Calculated properties

Compound & Space group & Case & Method & Remark & ω_max(Γ) [cm^-1] \\
\hline
Nb5Ru & P4/mmm, no. 123 & +0.8% uniaxial strain parallel to [100] & PET-OMat-S (machine-learned potential) & without LO-TO splitting & 236 \\
Hf2NbBi & P4/mmm, no. 123 & - & PET-OMat-S (machine-learned potential) & without LO-TO splitting & 184 \\
NiAl4 & R-3m, no. 166 & in the unit cell of AgAl4 & HSE06 & without LO-TO splitting & 264 \\
D022-Mn3Ga & - & uniaxial strain ∥ [001]: +2%, transverse dimensions constant & r2SCAN & without LO-TO splitting & 253 \\
Mg9InSn2 & P4/mmm, no. 123 & - & PBEsol & without LO-TO splitting & 243 \\
BeCdSSe & Pmm2 & - & LDA & without LO-TO splitting & 524 \\
Rb2TlPO4 & Imm2, no. 44 & in the unit cell of K2TlPO4 & r2SCAN & without LO-TO splitting & 1039 \\
ScPO4 & Cmmm, no. 65 & - & PET-OMAD-S (machine-learned potential) & without LO-TO splitting & 860 \\